At the r2SCAN, of the electrons alone, at long wavelengths level, WOCl3 (tungsten oxytrichloride) [Immm] shows a refractive index of 2.188 and a birefringence of 0.620. At the r2SCAN, of the electrons alone, at long wavelengths level, PbInCl3 [R3c] shows a refractive index of 2.047 and a birefringence of 0.015. According to r2SCAN+D4, paratellurite (tellurium dioxide) has a static permittivity of 21.5. Experimentally, TeO2 (P41212) has a static permittivity of 23.4 (single crystal, 298 K). At the r2SCAN level, LuIn2F9 [C2/c] (remark: without LO-TO splitting) shows a top optical phonon of 596 cm-1. According to r2SCAN, KTiF5 [P4/m] has a volume of 16.4 Å³/atom. At the r2SCAN level, NbAuB [Cmcm] shows a net moment of 0.00 μB/atom. According to r2SCAN, Na3Sc(BO3)2 [Pnnm] has an energy of formation of -2.66 eV/atom. At the r2SCAN level, Hf3F11 [P1] shows a density of 6.87 g/cm³ and a cohesive energy of 5.98 eV/atom.